DFT results

| Compound | Space group | Case | Theory | Remark | Result |
|---|---|---|---|---|---|
| NbCo5 | F-43m | at 6 GPa | HSE | doubtful: the run may have ended in a false, metastable or unconverged electronic or spin state | density of states within about 0.2 eV of the Fermi level 0.548 states/eV per atom; spin polarisation near the Fermi level -45.42 % |
| GaCuAg | P-6m2, hexagonal | - | GGA-PBEsol | - | density of states within about 0.2 eV of the Fermi level 0.271 states/eV per atom; mean Fermi velocity 9.534 10⁵ m/s; shear modulus (Hill average) 38.45 GPa; Young's modulus (Hill average) 104.1 GPa; elastic constant C11 199.8 GPa; elastic constant C12 105.9 GPa |